orthorhombic Cu₂CdSiTe₄ [Fmm2]
functional: HSE06 hybrid DFT
lattice parameter c: 11.90 Å
density: 5.719 g/cc
mean NN distance: 2.590 Å
mean Cu–neighbor distance (4 nearest neighbors): 2.594 Å
expt.: Cu2CdSiTe4 (stannite, I-42m): density 5.86 g/cm³ (300 K, X-ray)